Task: estimate the HSE06 hybrid DFT result for Sr2SnTe3 (space group C2/c).
Answer: mean distance from Sr to its 6 nearest neighbours 3.333 Å

Task: estimate the HSE06 hybrid DFT result for SrCa2As2P (space group Amm2).
Answer: mean distance from Sr to its 6 nearest neighbours 3.100 Å

Task: estimate the HSE06 hybrid DFT result for monoclinic Ba4SrCaO6 (space group No. 12).
Answer: mean distance from Sr to its 6 nearest neighbours 2.632 Å and mean distance from Ba to its 6 nearest neighbours 2.729 Å